DFT results

At the r2SCAN level, a (001)-oriented CuZr2Si4 surface (#63) (5.5 Å thick) shows a mean distance to the nearest neighbour of 2.492 Å, a distance between the film's outermost nuclei of 3.880 Å and a shortest distance between two atoms of 2.293 Å.
At the HSE06 level, a neutral Ti-on-Sn antisite in Ti2NbSn (Fm-3m) (32-atom cell, from the pure elements) (remark: doubtful: it includes the strain energy of another functional's geometry) shows a formation energy of 1.6 eV.
According to HSE06, AgCuSc2O4 (#10) has a volume of 13 Å³/atom.
According to r2SCAN+SOC, a (10-10)-oriented VHf6As2 surface (#189) (19.1 Å thick) (remark: doubtful: it includes the strain energy of another functional's geometry) has a surface energy of 1.5 J/m2.
At the r2SCAN level, MnSn4Se5 (I4) shows a volume of 27 Å³/atom.
According to r2SCAN+rVV10, a (10-10)-oriented Zn2Ni3Ti surface (#164) (7.1 Å thick) has a density of states within about 0.2 eV of the Fermi level of 0.662 states/eV per atom.
According to r2SCAN, a neutral silicon vacancy (VSi) (site 4 of 6) in SnSi6Ge7 (#8) (42-atom cell, chemical potentials of the pure elements) (remark: doubtful) has a formation energy of 2.8 eV.
According to PBEsol, hafnium at the tungsten position (HfW) (6-fold site) in Al2W3Zr3C4 (#164) (1/12 substitution) has a density of states within about 0.4 eV of the Fermi level of 0.354 states/eV per atom.
At the PBEsol level, GaScY (#129) shows a formation energy of -0.5 eV/atom.
At the r2SCAN+SOC level, a (0001)-oriented Y4La surface (#166) (14.4 Å thick) (remark: doubtful: it includes the strain energy of another functional's geometry) shows a surface energy of 1.0 J/m2.
According to HSE06, a neutral Cr vacancy (8-fold site) in Mo4Cr5 (I4/mmm) (27-atom cell, Mo-rich) (remark: doubtful: it includes the strain energy of another functional's geometry) has a formation energy of 3.8 eV.
At the PBEsol level, a (11-20)-oriented Zn3HgSe4 surface (#156) (8.1 Å thick) shows an ionization energy of 5.7 eV.
At the PBEsol level, the (10-10) surface of Pb3CdS2Se2 (R-3m) (6.0 Å film) shows an ionization energy of 4.8 eV.
At the r2SCAN level, magnesium at the platinum position (MgPt) in L12 Ni3Pt (1/8 substitution) shows a density of states within about 0.4 eV of the Fermi level of 0.994 states/eV per atom, a net spin moment of the cell of 20.57 μB and a largest spin moment on one atom of 0.829 μB.
At the MVS level, Fe substituting for Pt in Hf6PtSn (Pm-3) (1 in 4) (remark: doubtful) shows a net spin moment of the cell of 1.037 μB.
According to vdW-DF2, neutral interstitial lithium (Li_i) in In2LaCsBr6 (#146) (40-atom cell, chemical potentials of the pure elements) (remark: doubtful: it includes the strain energy of another functional's geometry) has a formation energy of -0.6 eV.
According to SCAN+rVV10, a (100)-oriented film of AgMgSr (roughly 9 angstroms thick, using the ordered phase's crystallographic axes, outermost silver atoms replaced by mercury) has a work function of 3.1 eV.
At the vdW-DF-cx level, a (10-11)-oriented Cu3Ag2 surface (#166) (9.4 Å thick) (remark: doubtful: it includes the strain energy of another functional's geometry) shows a surface energy of 1.6 J/m2.
At the LDA level, InCdZnCuS4 (#82) (remark: doubtful: it includes the strain energy of another functional's geometry) shows an energy of mixing from CuCd2InS4 and CuZn2InS4 in the I-42m structure of -0.253 meV/atom.
At the PBEsol level, AlPt2Cr (#123) shows a bulk modulus of 208 GPa.
At the PBEsol level, a neutral Nb-on-Ta antisite (14-fold site) in Ta3NbMo2 (P4/mmm) (24-atom cell, from the pure elements) shows a formation energy of 0.0 eV.
At the HSE06 level, neutral antisite yttrium on the gallium sublattice (YGa) in Ga2Cu2Y (#139) (25-atom cell, chemical potentials of the pure elements) (remark: doubtful: it includes the strain energy of another functional's geometry) shows a formation energy of 2.2 eV.
According to MS2, Nb3Ta4ZrN8 (#156) (remark: doubtful) has a density of states within about 0.4 eV of the Fermi level of 0.243 states/eV per atom.
According to PBEsol, the (100) surface of Sc2ZrGa2 (P4/mbm) (11.4 Å film) has a density of states within about 0.2 eV of the Fermi level of 1.191 states/eV per atom.